TiB2/N-terminated diamond (001) interface / r²SCAN with HSE06 band edges (remark: this method failed its lab check) / Schottky barrier to the conduction band 3.45 eV / Schottky barrier to the valence band 1.84 eV
bilayer with ZrNBr on top of PtSSe / r²SCAN+rVV10 with HSE06 band edges / barrier height for electrons going from PtSSe to ZrNBr -0.557 eV
amorphous SiO2/largely crystalline HfO2 with a mixed oxide layer of 50% W and 50% Yb at 10.9×10¹⁴ cations/cm² / DFT-r2SCAN (remark: a learned potential made the glass; this method failed its lab check) / V_t shift -0.281 V / increase in total thickness (Δd) 5.118 Å / relative energy per cation (crystalline oxide = 0) 0.129 eV
tetragonal PdS (110)/hexagonal BN (0001) heterostructure / r²SCAN+rVV10 with HSE06 band edges / barrier height for holes going from PdS to BN 0.00 eV / barrier height for electrons going from BN to PdS -4.63 eV